Computed values

1. reaction Mo(CH2CHCH2)Cp(CO)2* → MoCp(CO)2* + CH2CHCH2* on Mo(110) precovered with 1.7 CH2CHCH2 per nm², slab cell with a surface area of 1.75 nm²: rev-vdW-DF2 Mo-C distance in the transition state (breaking bond) 2.94 Å, magnitude of the transition state's imaginary frequency (rigid slab) 84 cm-1, net Bader charge on the adsorbate in the transition state -2.58 e, zero-point correction to the forward barrier -0.02 eV